{"formula": "clean Ru(0001) surface", "case": "reaction Si(nBu)(OH)3 → C4H11O3Si* + H* (by C-H scission; Si(nBu)(OH)3 = butyltrihydroxysilane), supercell area of 1.01 nm²", "xc": "rev-vdW-DF2//r2SCAN+rVV10", "remark": "not checked against measurements", "energy of the adsorbed products relative to the separated reactants, with surface annealing [eV]": -1.67}
{"formula": "clean Cu(111) surface", "case": "reaction C4H10O3P* + H2 → BuPO3H2 + H* at a full inhibitor layer of butylphosphonic acid (bound by BuPO3H2 → PC4H10O3* + ½ H2; 5.4 per nm²), supercell area of 1.48 nm²", "xc": "r2SCAN+rVV10", "remark": "this method missed its lab check on layers' densities and losses", "reaction energy with the products still adsorbed, referenced to the separated reactants [eV]": -0.24, "E(separated products) − E(separated reactants) [eV]": 1.64, "desorption energy E_des of the gas-phase product [eV]": 1.88}
{"formula": "the reaction CH3C(CH3)O* + O* → CH3C(CH2)O* + OH* on Mo(110)", "xc": "r2SCAN+rVV10//rev-vdW-DF2", "remark": "not checked against measurements", "reaction energy for separately adsorbed reactants and products [eV]": 0.44}
{"formula": "methylated amorphous SiO2 (a model of SiOCH), with 2.8 Si-CH3 and 1.4 OH per nm²", "case": "reaction C-H* + RuO4 → C-(RuO4·H)* at a full inhibitor layer of HCOOH (bound by HCOOH + OH* → CHO2* + H2O; 1.4 per nm²), 1.45 nm² cell", "xc": "ωB97M-V//r2SCAN+rVV10", "remark": "not checked against measurements; one patch of a glass that a learned potential made; the slab may have a lower form", "reaction energy with the products still adsorbed, referenced to the separated reactants [eV]": -2.41}
{"formula": "clean Co(0001) surface", "case": "reaction Hacac → acac* + H* (by O-H scission; Hacac = acetylacetone (enol)), supercell area of 0.84 nm²", "xc": "optB88-vdW//r2SCAN+rVV10", "remark": "not checked against measurements", "reaction energy with the products still adsorbed, referenced to the separated reactants [eV]": -1.44}
{"formula": "the reaction CH2CC* → CH2* + C2* on Si-terminated hexagonal MoSi2(10-11)", "xc": "RPBE//rev-vdW-DF2", "remark": "not checked against measurements", "reaction energy for separately adsorbed reactants and products [eV]": 0.23}
{"formula": "*SiF(CH3)2 → *Si(CH3)2 + *F over Ir(111)", "xc": "r2SCAN+rVV10//rev-vdW-DF2", "remark": "not checked against measurements", "reaction energy for separately adsorbed reactants and products [eV]": 0.98}
{"formula": "the reaction BH2F* → BHF* + H* on Rh(111)", "xc": "optB88-vdW//rev-vdW-DF2", "remark": "not checked against measurements", "reaction energy for separately adsorbed reactants and products [eV]": -1.09}
{"formula": "decomposition AlI2* → AlI* + I* over Al-terminated γ-TiAl(110)", "xc": "r2SCAN+rVV10//rev-vdW-DF2", "remark": "this method puts whole depositions too far uphill; the slab's lower magnetic state isn't used", "reaction energy for separately adsorbed reactants and products [eV]": 0.19}
{"formula": "organosilicate glass (SiCOH) with CH2 as a quarter of its bridges (modelled as Si32C16O48H32)", "case": "reaction Si-C + H2 → Si-H + H-C of one molecule with one Si-C bond, at one 1.86 Å bond picked as typical, with the attacked Si bonded to 2 O and 2 C, and the leaving C to 2 H and 2 Si at angles of 107°, 110° and 115° to the bond", "xc": "r2SCAN on r2SCAN+rVV10 geometries", "remark": "the same calculation in r2SCAN+rVV10 missed its lab check on reaction energies; the glass is a bond-switching model", "energy change on reaction, starting from the free gas and the gas-free glass (negative when favoured) [eV]": 0.95}
{"formula": "dissociation of adsorbed COOH into CO2* and H* on Si-terminated Mo3Si(110)", "xc": "optB88-vdW//rev-vdW-DF2", "remark": "not checked against measurements", "reaction energy for separately adsorbed reactants and products [eV]": 0.09}
{"formula": "formation of SiH3SiH2SiH2* and HBr* from Si3H8* and Br* on the Si-terminated (021) surface of C49-TiSi2 (lattice constants a < c < b)", "xc": "rev-vdW-DF2", "remark": "not checked against measurements; an adsorbate has partly split", "reaction energy for separately adsorbed reactants and products [eV]": 1.00}
{"formula": "otherwise H-covered Si(111)", "case": "reaction Cl* + H* → HCl(g) (recombinative desorption) at two neighbouring top atoms (Si-Cl and Si-H), 1.15 nm² cell", "xc": "HSE06-D3(BJ)//r2SCAN+rVV10", "remark": "not checked against measurements", "reaction energy with products at infinite separation [eV]": 3.18, "reaction energy, final state = products on the surface before desorption [eV]": 3.07, "desorption energy E_des (gaseous product) [eV]": 0.11}
{"formula": "reaction Ni(cyclo[CCHCHCHCH])(Cp)* → Ni(Cp)* + cyclo[CCHCHCHCH]* on Ni-terminated δ-Ni2Si(100) (axes b < a < c)", "xc": "r2SCAN+rVV10//rev-vdW-DF2", "remark": "this method puts whole depositions too far uphill", "reaction energy for separately adsorbed reactants and products [eV]": 0.52}
{"formula": "Ru–ring bond cleavage on Al-terminated RuAl(100) (Ru(cyclo[CH2CHCHCHCHCH])* → Ru* + cyclo[CH2CHCHCHCHCH]*)", "xc": "rev-vdW-DF2", "remark": "this method puts whole depositions too far uphill", "reaction energy for separately adsorbed reactants and products [eV]": 0.80}
{"formula": "reaction 2 NH* → NH2* + N* on N-terminated ε-TaN(10-11)", "xc": "rev-vdW-DF2", "remark": "not checked against measurements", "reaction energy for separately adsorbed reactants and products [eV]": 0.60}